We ran r²SCAN on a neutral C vacancy in rock-salt TaC in Fm-3m (C-rich) and found that its formation energy E_f is 0.65 eV.
We ran r²SCAN on the (100) surface of LuB2C2 in P4/mbm (ending in half a plane of Lu over B) and found that its electron work function is 2.54 eV.
We ran r2SCAN with HSE06 band edges on Li on the Ca site in CaO₁₁P₄ in Cmce, no. 64 (remark: further charges may be stable) and found that its charge-state transition level (0/1-) referenced to the VBM is 2.57 eV and its charge-state transition level (0/1-) under the CBM is 4.84 eV.
When a configurationally random alloy of Ni₀.₂₅Fe₀.₇₅MoO₄ in P2/c, no. 13 is calculated with HSE06, the computed VBM–CBM gap is 1.57 eV.
We ran r²SCAN on a configurationally random alloy of Nb₂Al₀.₇₅In₀.₂₅C in P6₃/mmc, no. 194 and found that its mean separation between nearest-neighbor niobium and aluminum atoms is 2.91 angstrom, its mean separation between nearest-neighbor niobium and indium atoms is 2.94 angstrom, its average NN distance d(Al–Al) is 3.10 angstrom, its mean separation between nearest-neighbor aluminum and indium atoms is 3.14 angstrom and its average NN distance d(In–In) is 3.17 angstrom.
We ran r2SCAN+rVV10 with HSE06 band edges on Al on the Mg site in AgGaMgSe₃ in Cm, no. 8 (at the defect's most favorable μ limit) and found that its E_form at the VBM (q = +1) is -0.43 eV, its E_form at the VBM (q = 0) is 0.84 eV and its E_form at the VBM (q = -1) is 2.90 eV.
When Te on the Zn site in SeTe₂Zn₃ in Cc, no. 9 (4a (0.03, 0.42, 0.02)) is calculated with HSE06, the charge-state transition level (1-/2-) referenced to the VBM is 1.66 eV and the charge-state transition level (1-/2-) under the CBM is 0.57 eV.
We ran r²SCAN on the CGaMo₂ MAX phase(10-10) surface in P6₃/mmc, no. 194 (terminated by Ga (out of Mo₂Ga) over 2 Mo (out of Mo₂Ga) and 2 C) and found that its surface energy per unit area is 1.69 J m-2.